Computed values

* Au1 Ba1 Ge3 (I4mm, #107): r2SCAN+rVV10 formation energy -0.50 eV per atom
* Li1 Ru4 Sb2 Sc1 (P4/mmm, #123): r2SCAN theoretical band gap 0.00 eV
* CuBr grown at 250 °C (anion share 0.7) with Na at a doping level of 10^18 cm⁻³: VASP (PBEsol with hybrid band edges) log10 of the holes per cm³ 15.44, acceptor level 0.238 eV, log10 of the compensating charge per cm³ 19.56, log10 of the solubility per cm³ 18.28, supersaturation -0.0293 eV
* Rh3CuSn2 (C2/m), (310) surface: RPBE adsorption energy of C by RPBE 2.68 eV
* GaN: GaN with 4 H added, structure 74d8e1: our DFT code (PBEsol) energy from the start -4.01 eV
* Ho2 Mg1 Se4 (Fd-3m, #227): r2SCAN+rVV10 volume 27.3 Å³ per atom
* LiBiO3 (C2/m), (001) surface: r2SCAN+rVV10 semilocal ionisation energy 7.16 eV, semilocal electron affinity 5.72 eV
* WS2 grown at 700 °C (anion share 0.7) with Nb at a doping level of 10^20.3 cm⁻³: our DFT code (r2SCAN) (remark: an upper limit) log10 of the compensating charge per cm³ 12